Computed values

| Crystal | Space group | Functional | Volume [Å³ per atom] |
|---|---|---|---|
| tetragonal zirconium titanium nitride (ZrTi2N3) | P4/nmm | r²SCAN+SOC | 10.5 |